crystal & symmetry & method & lattice constant a [Å] & lattice constant c [Å] \\
\hline
Cd2HgZn3S6 & P3m1 & DFT (r2SCAN) & 3.969 & 19.75 \\